{"formula": "TiN(001)/a-HfO2/TiN(001) MIM structure with 5.2 added oxygen atoms per nm²", "case": "Hf atom (bonded to 7 O at 2.04 to 2.35 Å; 2.8 Å from the defect's centre; 3.5 Å into the amorphous HfO2 from the electrode's outer plane) at H on O's site (2.6 Å into the amorphous HfO2 from the electrode's outer plane) in a stack", "xc": "LAK ΔSCF on r2SCAN geometries", "remark": "atoms' shifts narrowly missed their lab check; one small model of the interface; the stack has a lower, rebuilt form; atoms move off their sites; a final state screened by an electron from the metal, up to 1 eV under the poorly screened one; the oxide's binding energies are probably too high", "Hf 4f binding-energy shift from gaseous HfF4 (Fermi-level reference for the solid, vacuum-level reference for the gas) [eV]": -8.14}